Calculated properties

Q: What does r²SCAN give for CuRu₂O₆ in P4₂/mnm, tetragonal?
A: The slope of ln(magnetic moment) vs. ln(volume) is 1.31 and the incompressibility K is 195 GPa.

Q: What does r²SCAN give for Ba₃Ni₄As₄ in Pmmm, orthorhombic?
A: The mean Bader effective charge QB of Ba is 1.25 e, the mean Bader effective charge QB of Ni is -0.11 e and the mean Bader effective charge QB of As is -0.82 e.

Task: estimate the r²SCAN result for Zr6PtGe2 in P-62m.
Answer: Ge 4p PDOS per atom integrated over occupied states 3.1 and germanium 4p band centre (filled states only, Fermi level at zero) -2.56 eV

Q: What does r²SCAN give for Nb₂PtN in Cmcm, orthorhombic?
A: The bare intraband plasma frequency ħω_p is 4.02 eV, the minimum unscreened plasma energy over polarizations is 1.73 eV, the lowest-energy plasmon is 14.15 eV, the fraction of incident sunlight absorbed by an opaque specimen is 40 %, the visible light transmittance of a 10 nm film is 16 % and the width of the photon-energy range with hyperbolic dispersion is 0.00 eV.

Task: estimate the r²SCAN with spin–orbit coupling result for C18H30Ag6N4O18S2 in P-1.
Answer: spin splitting ΔEVB 0.00 meV, valence-band linear Rashba/Dresselhaus spin-splitting coefficient 0.00 eV Å, magnitude of the conduction-band spin splitting 0.00 meV and CB spin-splitting coefficient α 0.00 eV Å

Q: What does r²SCAN give for Cu₅Ga in P-62m, hexagonal?
A: The D(EF) is 0.27 per eV per atom.

Task: estimate the r²SCAN+U result for Y₂FeCrO₆ in P2₁/c, monoclinic.
Answer: nearest-neighbour Cr–O distance 1.98 angstrom, nearest-neighbour Fe–O distance 2.01 angstrom and nearest-neighbour Y–O distance 2.23 angstrom

Task: estimate the r²SCAN result for MoCr₈ in I4/mmm, tetragonal.
Answer: net magnetic moment μ 0.00 μB per atom

Q: What does r²SCAN give for Hf₆MnGa₂ in P-62m, hexagonal?
A: The nearest-neighbour Hf–Mn distance is 2.62 angstrom and the nearest-neighbour Hf–Ga distance is 2.90 angstrom.

Task: estimate the r²SCAN+rVV10 result for Ca₄BiSbI₂ in P2/m, monoclinic.
Answer: ΔE(VB1–VB2) 0.00 eV

Q: What does r²SCAN+U give for NdMnO3 in Pnma?
A: The mean Mn spin magnetic moment including the spin polarization it induces is 4 μB.

Q: What does r²SCAN give for ZrRhAg₂ in I4/mmm, tetragonal?
A: The ratio of absorption cross-section to particle volume for a small sphere suspended in water at wavelengths of 400 to 700 nm is 7.0 μm²/μm³ and the ratio of absorption cross-section to particle volume for a small sphere suspended in water at wavelengths of 700 to 1350 nm is 4.0 μm²/μm³.

Task: estimate the r²SCAN result for ScPd₆Ag in P4/mmm, tetragonal.
Answer: optical reflectivity R at 450 nm 65 %, optical reflectivity R at 550 nm 55 %, optical reflectivity R at 633 nm 49 % and optical reflectivity R at 650 nm 50 %

Q: What does HSE06 give for TlPuS₂ in P6₃/mmc, hexagonal?
A: The theoretical electronic band gap is 1.69 eV.

Q: What does r²SCAN+rVV10 give for BaSrSnSe4 in Ama2?
A: The barium electric field gradient (Vzz) is -8.20 ×10²¹ V/m², the asymmetry parameter η of the Ba EFG tensor is 0.13, the absolute value of eQV_zz/h at the barium nucleus is 46.8 MHz, the highest NQR transition frequency for Ba is 23.5 MHz, the strontium electric field gradient (Vzz) is -7.32 ×10²¹ V/m² and the asymmetry parameter η of the Sr EFG tensor is 0.12.

Q: What does r²SCAN give for Ca₂Pt₄Ge₃P in P-4m2, tetragonal?
A: The D(EF) is 0.43 per eV per atom.

Q: What does r²SCAN give for CoPt₉In₂ in P4/mmm, tetragonal?
A: The μ0M is 0.21 T and the electron spin polarisation at εF is 3 %.

Task: estimate the r²SCAN result for Ce₃Ni₂Sn₇ in Cmmm, orthorhombic.
Answer: Ce 5d projected DOS at the Fermi level (states/eV per Ce atom) 0.39, Ce 4f projected DOS at the Fermi level (states/eV per Ce atom) 0.53, Ni 3d projected DOS at the Fermi level (states/eV per Ni atom) 0.31, Sn 5s projected DOS at the Fermi level (states/eV per Sn atom) 0.038 and Sn 5p projected DOS at the Fermi level (states/eV per Sn atom) 0.18

Task: estimate the r²SCAN+rVV10 result for PtC₁₀N₂H₁₀Cl₄ in C2/m, monoclinic.
Answer: electron effective mass 3.40 m0

Task: estimate the r²SCAN result for Ti₄Nb₃ in I4/mmm, tetragonal.
Answer: average volume per atom 17.7 Å3/atom

Q: What does r²SCAN give for SrIn6Sn2 in P4/mmm?
A: The theoretical electronic band gap is 0.00 eV.

Task: estimate the r²SCAN result for CrTeSe in P21/m.
Answer: mean Cr spin magnetic moment including the spin polarization it induces 2.52 μB

Task: estimate the r²SCAN+rVV10 result for HgGe₄Br₈ in C2/m, monoclinic.
Answer: hull distance 58 meV atom⁻¹, cohesive energy 2.69 eV atom⁻¹, mass per unit volume 4.64 g/cm3 and E_form (SOC) -0.462 eV atom⁻¹

Task: estimate the r²SCAN result for V₁₂CrGa₃ in Pmmm, orthorhombic.
Answer: chromium electric field gradient (Vzz) -0.59 ×10²¹ V/m², asymmetry parameter η of the Cr EFG tensor 0.66, absolute value of eQV_zz/h at the chromium nucleus 2.13 MHz and highest NQR transition frequency for Cr 1.14 MHz